Calculated properties

scandium oxychloride in Pmmn by r2SCAN+rVV10 -> rms vibrational amplitude of Cl in the a direction at 298 K 0.094 Å, rms vibrational amplitude of Cl in the b direction at 298 K 0.195 Å, square root of the c-axis mean-square displacement (MSD) of Cl at 298 K 0.103 Å
niobium titanium phosphate in R3c by r²SCAN -> mean force-constant self-term for Ti 390 N/m, mean force-constant self-term for Nb 569 N/m, mean force-constant self-term for P 983 N/m, mean force-constant self-term for O 358 N/m